At the HSE06 level, WAlO4 (#12) shows a computed energy gap of 2.37 eV.
According to HSE06, B5N2P2As (#119) has a computed largest Eg near the Fermi energy of 1.062 eV and a computed gap between the highest occupied and lowest unoccupied levels of 1.062 eV.
According to HSE06, the (11-20) surface plane of CaGeO3 (#148) (slab thickness = 5.2 Å) has a computed smallest direct gap of 4.742 eV.
According to LDA, a sheet of SnS2 (#166) (N = 3 layers) has an ionisation energy of 6.95 eV. Experimentally, SnS2 (P-3m1) has an ionisation energy of 6.44 eV (single crystal, 300 K, slight surface contamination, possible band bending, XPS).
According to r2SCAN, a neutral v(N) center (site 2 of 2) in Ti8CN3 (#115) (24-atom host supercell, chemical potentials taken from the elemental phases) has a ΔEf of 5.02 eV.
According to PBEsol+SOC, the (010) surface plane of PrIrGe (#62) (slab thickness = 4.4 Å) has a net magnetization of 0.77 Bohr magnetons per atom.
At the PBEsol level, the (110) surface plane of Mg2Au3Bi (#123) (slab thickness = 4.7 Å) shows a work function of 3.95 eV.
At the BEEF-vdW level, the (010) surface plane of In2ZrF6 (#12) (slab thickness = 11.6 Å) shows an EA of 3.49 eV.
At the SevenNet-0 (machine-learned potential) level, WMo2Si6 (Fmmm) shows a formation enthalpy of -0.52 eV atom⁻¹.
At the PBEsol level, Zr2CoGe (#11) shows a formation enthalpy of -0.66 eV atom⁻¹.
At the HSE06 level, the (100) surface plane of Ca3Ir2B (#15) (slab thickness = 9.0 Å) shows a work function of 3.10 eV.
At the PET-MAD-S 1.6 (machine-learned potential) level, rock-salt HgTe (Fm-3m) shows a longitudinal acoustic velocity (polycrystalline average) of 2.837 km s⁻¹, a S-wave velocity of the polycrystalline material of 1.403 km s⁻¹ and a ΘD (elastic) of 153.7 K. Measurements on HgTe (F-43m) find a longitudinal speed of sound of 2.76 km/s (298 K) and a Debye temperature of 142.8 K (from elastic constants, limit T to 0 K).
At the TM level, La6Sb3As2Te (C2/m) shows a density of states within about 0.4 eV of the Fermi energy of 0.258 states/eV per atom.
According to PBEsol, Mg3Ni5O8 (R-3m) (remark: not the ground state; doubtful: the cells may be in different spin or electronic states, so their differences needn't come from the stated change) has a density of states within about 0.4 eV of the Fermi energy of 0.095 states/eV per atom and a spin polarization P close to the Fermi level of -38.55 %.
According to PET-OMat-S (machine-learned potential), Ba2Mg4SbAsBi2 (#8) has a S-wave velocity of the polycrystalline material of 2.099 km s⁻¹ and a ΘD (elastic) of 216.9 K.
According to PBEsol, BaSr2RuO5 (#44) has a density of states within about 0.4 eV of the Fermi energy of 0.384 states/eV per atom, a spin polarization P close to the Fermi level of -10.14 %, a maximum local spin moment of 0.272 μB and a mixing energy relative to Ba3RuO5 and Sr3RuO5 in the Immm structure of 35.57 meV/atom.
According to r2SCAN+D3(BJ), a P(S) center (site 1 of 3) in ordered GaTe0.25S0.75 (#8) (substituted fraction x = 1/12) has an a-axis length of 15.92 Å, a unit cell dimension b of 3.744 Å, a lattice constant c of 6.440 Å, an average bond length at the dopant site (3 nearest neighbors) of 2.336 Å and a change in average atomic volume of -1.158 %.
At the HSEsol level, a neutral Nb(Mo) center in NbMo2Si6 (#21) (36-site supercell) shows a density of states within about 0.4 eV of the Fermi energy of 0.217 states/eV per atom.
At the PET-OMat-S (machine-learned potential) level, Mg3CdTe4 (Pm-3m) shows a V/N of 27.3 Å³/atom.
At the HSE06 level, a Rh(Ti) center (3-fold site) in Ti8C5 (#166) (substituted fraction x = 1/16) (remark: doubtful: it includes the strain energy of another functional's geometry) shows an energy of substitution of 1.05 eV.
According to PET-OMat-S (machine-learned potential), YAgS2 (#156) has a softest optical mode frequency at q = 0 (negative if unstable) of 54.70 1/cm.
At the HSE06 level, the (100) surface plane of Nb6Mo (#12) (slab thickness = 5.1 Å) (remark: doubtful: it includes the strain energy of another functional's geometry) shows a surface energy per unit area of 2.58 J m⁻².
According to BEEF-vdW, PtCoGe (#156) has a density of states within about 0.2 eV of the Fermi energy of 0.682 states/eV per atom, a spin polarization P close to the Fermi level of -22.67 % and a maximum local spin moment of 0.851 μB.
According to r2SCAN, the (001) surface plane of Mg2YGa4 (#15) (slab thickness = 5.7 Å) has a work function of 3.79 eV.